When orthorhombic La<sub>3</sub>Ni<sub>3</sub>Si<sub>7</sub> (Amm2) is calculated with PBE, the maximum local spin moment is 0.000 μ_B.

When HfNiSi2 (Pmn21) is calculated with LDA (VWN), the density of electronic states g(E) within roughly 0.2 eV on either side of the Fermi level is 0.295 states/eV per atom.

When orthorhombic ordered Ag<sub>2</sub>Sb<sub>0.25</sub>As<sub>0.75</sub> (Amm2) is calculated with PBE+D3, the density of electronic states g(E) within roughly 0.4 eV on either side of the Fermi level is 0.378 states/eV per atom.

When tetragonal ScGeSe<sub>2</sub>I (I-4m2) is calculated with PBEsol, the modulus of rigidity (Hill average) is 13.40 GPa, the modulus of elasticity (Hill average) is 36.50 GPa, the C<sub>11</sub> is 52.18 GPa, the C<sub>12</sub> is 36.85 GPa and the C<sub>13</sub> is 33.56 GPa.

We ran GLLB-SC on monoclinic Li<sub>4</sub>SiGeO<sub>6</sub> (Cm) and found that its calculated VBM–CBM gap is 7.36 eV.

We ran GLLB-SC on w-BN (P63mc) (+1.12% shear strain between [1-100] and [11-20]) and found that its calculated VBM–CBM gap is 7.64 eV. In experiments on unstrained BN (phase not stated), the band gap is 6.4 eV (300 K, indirect).

When a sheet of Mo<sub>2</sub>Se<sub>2</sub>TeS is calculated with HSEsol, the calculated VBM–CBM gap is 0.00 eV.

When tetragonal Rb<sub>4</sub>SrSe<sub>2</sub>F<sub>2</sub> (P4/mmm) is calculated with PBE+D3(BJ) (remark: doubtful), the harmonic mean of the directional hole effective masses is 3.014 m₀.

We ran PBE on hexagonal MnNiAs (P-62m) (under 6 GPa) and found that its density of electronic states g(E) within roughly 0.2 eV on either side of the Fermi level is 0.757 states/eV per atom, its DOS spin polarization near E<sub>F</sub> is -46.95 % and its maximum local spin moment is 2.542 μ_B.

We ran PBE+D3(BJ) on Sb4S3Se3 (Pm) (+0.5% uniaxial strain along [010]) and found that its V/N is 25.0 Å³/atom.

We ran PW91 on HfZrSe4 (P-4m2) and found that its V/N is 24.1 Å³/atom.

We ran WC on a sheet of SnO (-1.2% biaxial strain in its plane) and found that its VBM depth below vacuum is 5.42 eV.

We ran PBE on body-centered cubic Mo and found that its bulk modulus K is 261 GPa. Measurements on it find a bulk modulus of 261 GPa (293 K).

We ran PBEsol on orthorhombic Pb<sub>2</sub>C (Imma) and found that its V/N is 24.0 Å³/atom.

When trigonal HfSi<sub>2</sub>CGe<sub>2</sub> (P3m1) is calculated with r2SCAN, the density of electronic states g(E) within roughly 0.2 eV on either side of the Fermi level is 0.096 states/eV per atom.

We ran PBEsol on TiNbCu4 (F-43m) and found that its calculated VBM–CBM gap is 0.00 eV.

When zinc-blende AlP (F-43m) ((001) plane strained biaxially by +2%, remaining dimensions unchanged) is calculated with GFN1-xTB (tight binding), the ΔE vs. the undeformed cell is 7.652 meV per atom and the ⟨σ<sub>∥</sub>⟩ (tension positive) is 2.759 GPa.

We ran HSE06@PBE on monoclinic ordered Ge<sub>0.25</sub>Si<sub>0.75</sub>O<sub>2</sub> (C2) (uniaxially strained by -0.5% along [010]) and found that its calculated VBM–CBM gap is 6.74 eV.

We ran PBEsol on orthorhombic LaZn<sub>2</sub>Pt<sub>3</sub> (Cmmm) (uniaxially strained by +0.8% along [010]) and found that its ΔE vs. the undeformed cell is 0.334 meV per atom and its uniaxial stress (tension positive) is 0.795 GPa.

We ran PBE on TlH (Fm-3m) and found that its calculated VBM–CBM gap is 0.00 eV.

We ran MACE-MPA-0 (machine-learned potential) on hexagonal Mn<sub>6</sub>IrPt (P-6m2) and found that its frequency of the lowest Γ-point optical mode (negative values denote imaginary frequencies) is 87.13 1/cm.

When orthorhombic Ti<sub>2</sub>CN (Pmmm) is calculated with PBE, the V/N is 9.9 Å³/atom.

We ran SevenNet-l3i5 (machine-learned potential) on rhombohedral Pd<sub>5</sub>PbSi (R3m) and found that its frequency of the lowest Γ-point optical mode (negative values denote imaginary frequencies) is 59.50 1/cm.

We ran RPBE on monoclinic La<sub>2</sub>FeAlO<sub>6</sub> (C2/m) and found that its magnetization M is 0.50 μB per atom.